DFT results

| compound | functional | remark | density [g/cm³] | Young's modulus [GPa] | mean coordination of the cations | mean bond length [Å] | formation energy [eV/atom] |
|---|---|---|---|---|---|---|---|
| amorphous Hf50Al30Ba20 oxide | r2SCAN+rVV10 | a learned potential made the glass | 6.868 | 103 | 6.00 | 2.225 | -3.51 |